compound, system, functional, remark, "slab energy in excess of the bulk crystal and free H2O at 0 K, divided by the total area of both surfaces [J/m²]", energy with respect to the bulk monoclinic (P21/c) phase and isolated H2O at 0 K [meV per cation]
isolated slab with 8 metal-atom layers built from bulk ferroelectric Pca21 ZrO2 in the (111) orientation, "bulk P along [001], H2O surface density of 4 per 46 Å² on each of the two faces", r2SCAN on r2SCAN+rVV10 geometries, not checked against measurements; includes the effect of the field from its faces' net charge, -0.136, 25.8